DFT results

Calculations on Ba6NiPd2Au (R3) with r²SCAN yield an electrons per atom (filled shells, Ba 5p) of 6.0, a band centre from the Fermi level (filled shells, Ba 5p) of -14.12 eV, an electrons per atom (filled shells, Ni 3d) of 9.2, a band centre from the Fermi level (filled shells, Ni 3d) of -1.21 eV, an electrons per atom (filled shells, Pd 4d) of 9.7 and a band centre from the Fermi level (filled shells, Pd 4d) of -2.71 eV. Calculations on Cd2Ge7O16 (P-4b2) with r²SCAN yield an electrons per atom (filled shells, O 2p) of 5.0 and a band centre from the valence band top (filled shells, O 2p) of -2.41 eV. Calculations on Mn2FeV3(PO4)6 (P1) with r2SCAN+U yield an electrons per atom (filled shells, P 3p) of 1.0, a band centre from the valence band top (filled shells, P 3p) of -6.80 eV, an electrons per atom (filled shells, O 2p) of 5.0 and a band centre from the valence band top (filled shells, O 2p) of -4.60 eV. With r2SCAN+rVV10, we obtain for C17H17N3O2S (P21) an electrons per atom (filled shells, N 2p) of 3.1, a band centre from the valence band top (filled shells, N 2p) of -4.67 eV, an electrons per atom (filled shells, S 3p) of 1.7 and a band centre from the valence band top (filled shells, S 3p) of -6.97 eV. With r2SCAN+rVV10, we obtain for Sn3TeSe8 (R-3m) an electrons per atom (filled shells, Sn 5s) of 1.3, a band centre from the Fermi level (filled shells, Sn 5s) of -7.95 eV, an electrons per atom (filled shells, Sn 5p) of 2.1, an electrons per atom (filled shells, Te 5s) of 2.0, a band centre from the Fermi level (filled shells, Te 5s) of -11.36 eV and an electrons per atom (filled shells, Te 5p) of 3.2. With r²SCAN, we obtain for BiPtS (P213) an electrons per atom (filled shells, S 3p) of 4.6 and a band centre from the Fermi level (filled shells, S 3p) of -4.39 eV. Calculations on YWFe6Co5 (Imm2) with r²SCAN yield an electrons per atom (filled shells, Co 3d) of 7.7 and a band centre from the Fermi level (filled shells, Co 3d) of -2.68 eV. Calculations on Cd3(C4O4)2(OH)2 (C2/m) with r2SCAN+rVV10 yield an electrons per atom (filled shells, O 2p) of 4.9 and a band centre from the valence band top (filled shells, O 2p) of -4.53 eV. With r2SCAN+rVV10, we obtain for C4H3Br3N2 (P-1) an electrons per atom (filled shells, C 2p) of 2.5, a band centre from the valence band top (filled shells, C 2p) of -5.82 eV, an electrons per atom (filled shells, H 1s) of 0.6, a band centre from the valence band top (filled shells, H 1s) of -5.91 eV, an electrons per atom (filled shells, N 2p) of 3.3 and a band centre from the valence band top (filled shells, N 2p) of -5.13 eV. Calculations on Cs2UOI5 (I4mm) with r2SCAN+U yield an electrons per atom (filled shells, O 2p) of 4.3, a band centre from the valence band top (filled shells, O 2p) of -3.16 eV, an electrons per atom (filled shells, I 5p) of 5.4 and a band centre from the valence band top (filled shells, I 5p) of -1.13 eV. With r2SCAN+rVV10, we obtain for Ba2AgTe4 (P-4m2) an electrons per atom (filled shells, Te 5p) of 4.8 and a band centre from the Fermi level (filled shells, Te 5p) of -2.01 eV. Calculations on ordered Mg1.5Zn0.5Ag3 (P21/m) with r²SCAN yield an electrons per atom (filled shells, Ag 4d) of 9.9, a band centre from the Fermi level (filled shells, Ag 4d) of -5.22 eV, an electrons per atom (filled shells, Zn 3d) of 10 and a band centre from the Fermi level (filled shells, Zn 3d) of -7.68 eV.